Simulation summary

amorphous InGaZnO4 generated with a cooling rate of 270 K/ps, In atom (bonded to 5 O at 2.07 to 2.20 Å), non-defective cell, melt-quench realization 2
functional: LAK on r2SCAN geometries
remark: such values missed their lab check, which had only other elements; a learned potential made the glass
¹¹⁵In NMR quadrupolar coupling parameter C_Q: -185 MHz

In-Ga-Zn oxide (amorphous, 3:1:2 metal atomic ratio), In atom (bonded to 5 O; 3.35 Å from the defect) at an O vacancy holding one H (charge +1; as H on metal; the missing O was bonded to 3 In; nearest metals In at 2.0 Å, In at 2.3 Å, In at 2.5 Å, Zn at 3.6 Å and In at 3.7 Å)
functional: LAK on r2SCAN geometries
remark: such values missed their lab check, which had only other elements; a learned potential made the glass
¹¹⁵In NMR quadrupolar coupling parameter C_Q: 152 MHz